CoMoTeO6 (P21212) by r²SCAN+U+rVV10 => formation energy -1.55 eV per atom
monoclinic NaSbI4 (C2/m) by r²SCAN+rVV10 => formation energy -0.71 eV per atom